Relaxed structures from a DFT study of these cases:
- solid C15H39N4SbSi3 (SMILES C[Si](C)(C)[N]1CCN2CC[N]([Si](C)(C)C)[Sb]1[N]([Si](C)(C)C)CC2); molecular crystal
- gaseous C15H39N4SbSi3 (SMILES C[Si](C)(C)[N]1CCN2CC[N]([Si](C)(C)C)[Sb]1[N]([Si](C)(C)C)CC2)

They can include metastable forms, forms that only their symmetry keeps from distorting, and reference structures, such as a clean host or a free molecule. Many lattices were held, and may come from another functional.

The crystal (C15H39N4SbSi3), relaxed in rev-vdW-DF2 with the lattice free:
{"group": "R-3", "cell": {"a": 16.061, "c": 15.295}, "sites": [["C", "18f", 0.0005, 0.5068, 0.3108], ["C", "18f", 0.0039, 0.2718, 0.2262], ["C", "18f", 0.0259, 0.1487, 0.7939], ["C", "18f", 0.0384, 0.1022, 0.8768], ["C", "18f", 0.0468, 0.2259, 0.4091], ["H", "18f", 0.0029, 0.6765, 0.4192], ["H", "18f", 0.0036, 0.1174, 0.9327], ["H", "18f", 0.016, 0.4822, 0.2488], ["H", "18f", 0.0198, 0.8842, 0.892], ["H", "18f", 0.0201, 0.181, 0.4683], ["H", "18f", 0.0202, 0.551, 0.6406], ["H", "18f", 0.034, 0.4313, 0.094], ["H", "18f", 0.0428, 0.6227, 0.4979], ["H", "18f", 0.0461, 0.4551, 0.8713], ["H", "18f", 0.052, 0.8805, 0.2169], ["H", "18f", 0.0568, 0.2267, 0.8057], ["H", "18f", 0.0625, 0.4842, 0.6996], ["H", "18f", 0.1037, 0.5516, 0.0556], ["N", "6c", 0, 0, 0.1348], ["N", "18f", 0.0629, 0.93, 0.7166], ["Sb", "6c", 0, 0, 0.3461], ["Si", "18f", 0.044, 0.8186, 0.6821]]}

A free molecule (15 C, 39 H, 4 N, 1 Sb and 3 Si atoms), relaxed in rev-vdW-DF2:
62
pbc="F F F"
H -2.268 -2.348 0.609
H -1.331 -3.518 -0.361
H -1.036 -1.89 -3.104
H 0.124 -2.659 -1.986
H -2.45 -0.236 -2.23
H -3.419 -1.196 -1.078
H 0.788 -2.475 0.408
H -0.18 -3.058 1.772
H -0.055 0.338 -2.607
H 1.161 -0.777 -3.252
H -2.497 0.123 0.814
H -3.324 1.162 -0.359
H -1.392 1.587 2.966
H -1.023 1.216 4.666
H 0.295 1.608 3.543
H 0.909 -2.6 4.154
H 1.748 -1.035 4.235
H 0.496 -1.442 5.438
H -3.003 -1.112 3.051
H -2.174 -2.656 3.363
H -2.429 -1.505 4.691
H 3.192 -1.239 1.235
H 4.797 -1.018 0.5
H 3.787 0.399 0.854
H 3.602 0.261 -3.436
H 3.988 1.349 -2.083
H 5.075 -0.008 -2.478
H 2.745 -3.287 -1.109
H 2.772 -2.746 -2.805
H 4.289 -2.864 -1.89
H 1.024 2.876 -1.984
H 0.366 4.526 -1.916
H 0.966 3.756 -0.434
H -3.275 3.75 0.252
H -1.736 4.251 0.989
H -2.365 5.109 -0.442
H -1.67 2.197 -3.457
H -3.234 2.394 -2.628
H -2.337 3.825 -3.175
N -1.316 -1.502 -1.033
N -0.111 -0.949 1.575
N 1.366 -0.343 -1.187
N -1.211 1.341 -0.354
Sb 0.579 0.661 0.454
C -1.336 -2.476 0.034
C -0.452 -1.736 -2.168
C -2.462 -0.638 -1.203
C -0.141 -2.285 0.98
C 0.529 -0.571 -2.365
C -2.423 0.534 -0.212
C -0.669 1.083 3.63
C 0.773 -1.529 4.374
C -2.185 -1.584 3.618
C 3.759 -0.644 0.5
C 4.018 0.299 -2.415
C 3.224 -2.587 -1.813
C 0.421 3.568 -1.372
C -2.26 4.118 0.028
C -2.223 2.82 -2.735
Si -0.53 -0.756 3.253
Si 3.045 -0.801 -1.235
Si -1.321 2.919 -1.082
